Calculated properties

PBEsol predicts that HfZrTi2O8 (space group Pm) has an ε∞ (isotropic average) of 6.012 and an orientationally averaged refractive index in the long-wavelength limit of 2.452.

LDA gives a neutral Mo vacancy (site 4 of 4) in MoSTe (space group P3m1) (36-atom cell, from the pure elements) (remark: doubtful: it includes the strain energy of another functional's geometry) an E_form of 2.66 eV.